{"compound": "beta-CN2Sr", "system": "-0.8% biaxial strain in the (0001) plane", "method": "PET-OMAD-S (machine-learned potential)", "energy relative to the unstrained cell [meV/atom]": 0.593, "mean in-plane stress, positive in tension [GPa]": -0.720}
{"compound": "SrMg2Sb2", "space_group": "P-3m1", "system": "+2% biaxial strain in the (0001) plane, other dimensions held", "method": "DFT-PBEsol", "energy relative to the unstrained cell [meV/atom]": 7.362, "mean in-plane stress, positive in tension [GPa]": 1.921}
{"compound": "hcp Mg", "system": "+1.5% biaxial strain in the (0001) plane, other dimensions held", "method": "SevenNet-l3i5 (machine-learned potential)", "energy relative to the unstrained cell [meV/atom]": 2.514, "mean in-plane stress, positive in tension [GPa]": 1.136}
{"compound": "B3N2As", "space_group": "I-4m2", "system": "-1% uniaxial strain along [100]", "method": "GFN1-xTB (tight binding)", "energy relative to the unstrained cell [meV/atom]": 1.464, "uniaxial stress, positive in tension [GPa]": -5.739}